Computed values

Task: estimate the GGA-PBEsol result for Y4SeS2 (R-3m).
Answer: density of states within about 0.4 eV of the Fermi level 0.573 states/eV per atom

Task: estimate the MGGAC result for Bi_{Hg} in orthorhombic Mg3HgSe4 (magnesium mercury selenide) (#31) (substitution level 1/4).
Answer: net spin moment of the cell 0.992 μB and largest spin moment on one atom 0.415 μB

Q: What does r2SCAN meta-GGA give for Ge_{B} in rhombohedral Zn2RbBO3Cl2 (#155) (substitution level 1/4)?
A: The lattice constant a is 5.029 Å, the lattice constant c is 26.86 Å, the mean distance from the doped site to its 3 nearest neighbours is 1.767 Å and the change in volume per atom is 0.411 %.

Q: What does r²SCAN+rVV10 give for a neutral Pt vacancy in Fe3PtNi4 (R-3m) (32-atom cell)?
A: The density of states within about 0.4 eV of the Fermi level is 0.773 states/eV per atom, the spin polarisation near the Fermi level is -65.51 %, the net spin moment of the cell is 49.16 μB and the largest spin moment on one atom is 3.094 μB.

Q: What does MACE-MPA-0 (machine-learned potential) give for Hf3ZnO (Cmcm)?
A: The elastic Debye temperature is 299.9 K.

Task: estimate the GGA-PBEsol result for zircon-type cerium(IV) silicate(100) (t_film = 10.5 Å).
Answer: calculated smallest direct gap 1.389 eV

Q: What does GGA-PBEsol give for La2Pd6Sn (P-3m1) (remark: without LO-TO splitting)?
A: The highest zone-center phonon frequency is 236 cm-1.

Task: estimate the MS0 result for tetragonal In2CuAsS2 (#119) (remark: doubtful: it includes the strain energy of another functional's geometry).
Answer: formation energy -0.38 eV/atom

Q: What does HSE12 give for N_{C} (site 4 of 5) in rhombohedral Ta3NbC4 (tantalum niobium carbide) (#166) (with 12.5% nitrogen)?
A: The density of states within about 0.4 eV of the Fermi level is 0.253 states/eV per atom.

Task: estimate the HSE06 hybrid DFT result for Au_{Bi}⁰ in tetragonal Au2Ag2SnBi intermetallic (#107) (30-atom supercell, referenced to the pure elements) (remark: doubtful: it includes the strain energy of another functional's geometry).
Answer: formation energy 0.27 eV

Task: estimate the r2SCAN meta-GGA result for Ti6CON (P42nm).
Answer: formation energy -1.43 eV/atom

Q: What does HISS give for a (001) slab of orthorhombic Y2GaTe (yttrium gallium telluride) (#63) (t_film = 6.2 Å)?
A: The density of states within about 0.2 eV of the Fermi level is 0.952 states/eV per atom.